## bare Ta(110) slab, surface Ta atom (bonded to H and 10 Ta, and to As of the adsorbate; 0.1 Å above the adsorbate-free surface's top heavy atom; one of 2 alike) beside reacted AsH3 (split into As (on Ta) and 3 × H (on Ta)), at a coverage of 0.81/nm²
r²SCAN ΔSCF on r²SCAN+rVV10 geometries results
remark: its lab check passed, but had no case like this; other products may be lower
Ta 4f7/2 BE (vs. EF, one-point calibration to experiment): 21.99 eV
XPS chemical shift of Ta 4f7/2 from the substrate component: 0.42 eV
initial-state component of the Ta 4f7/2 binding energy shift with respect to the substrate line: 0.44 eV
Ta 4f7/2 final-state shift vs. the substrate line: -0.02 eV